Simulation summary

With GW (G0W0@HSE06), we obtain for tin sesquisulfide (Sn2S3) in #12 a calculated band gap of 0.9 eV. In the lab, Sn2S3 (Pnma) shows a band gap of 1.09 eV. Calculations on ordered Sr0.25Ca0.75S in #65 with r2SCAN+D3(BJ)-ATM yield a volume of 24 Å³ per atom. With rev-vdW-DF2, we obtain for antimony monohydride (SbH) in #39 a density of 4.911 g/cm³ and a lattice constant b of 4.372 Å. Calculations on SnGe in I212121 with r²SCAN (remark: metallic, and in good metals electrons carry most of the heat; the lattice part leaves out scattering by electrons, so may be too high) yield a lowest optical phonon at the zone centre (negative if imaginary) of 54.43 cm⁻¹, a mean lattice thermal conductivity at 300 K of 16.23 W/(m K) and a mean lattice thermal conductivity at 300 K with a single isotope of each element of 17.10 W/(m K). With mBJ, we obtain for ZrPtGe in F-43m (-4.5% biaxial strain in the (001) plane) a calculated band gap of 1.2 eV. With HSE06, we obtain for Ag3Pt in #123 a calculated band gap of 0.0 eV. With r²SCAN, we obtain for AuVHf2 in #123 a resistivity at 300 K of 40 μΩ cm. With PBEsol, we obtain for KCu2As2 in I4/mmm an energy of formation of -0.2 eV per atom. With PBEsol, we obtain for SrZrAs2O8 in C2/m (remark: without LO-TO splitting) a top optical phonon of 921 cm⁻¹. Calculations on SnZrS2Te2 in Cm with HSE06+D3(BJ) yield a lowest optical phonon at the zone centre (negative if imaginary) of 40.21 cm⁻¹. Calculations on Nb4TiN5 in Amm2 with r²SCAN yield an electron-phonon coupling constant λ of 0.250 and an electrons' mean free path at 300 K of 6.418 nm. Calculations on Sc3Se in #63 with r²SCAN yield a bulk modulus of 73 GPa. Calculations on Cu2ThSr2S5 in #12 with HISS+SOC yield a calculated smallest direct gap of 2.340 eV and a hole mass (harmonic mean over directions) of 1.051 m_e. With SCAN+rVV10, we obtain for NiZnTa in #194 a volume of 14 Å³ per atom. With HSE06, we obtain for Al3VMn2 in #123 (remark: doubtful; without LO-TO splitting) a top optical phonon of 324 cm⁻¹. With PBEsol, we obtain for Ge3Si2C in #156 (+0.5% isotropic strain within the (10-10) plane) (remark: without LO-TO splitting) a top optical phonon of 731 cm⁻¹.